{"compound": "GdH3", "space_group": "P-3c1", "method": "GGA-PBEsol", "remark": "doubtful", "spin polarisation near the Fermi level [%]": 2.59}
{"compound": "ordered Sn0.375Si0.125Ge0.5", "space_group": "Amm2", "method": "r²SCAN", "lattice constant a [Å]": 4.230, "lattice constant b [Å]": 8.464, "lattice constant c [Å]": 12.03}
{"compound": "VSiSb", "space_group": "P4/nmm", "system": "(100) facet, 3.5 Å film", "method": "GGA-PBEsol", "surface energy [J/m2]": 1.64}
{"compound": "MgLiCsS2", "space_group": "I-4m2", "system": "(100) facet, 6.2 Å film", "method": "HSE06", "surface energy [J/m2]": 0.63}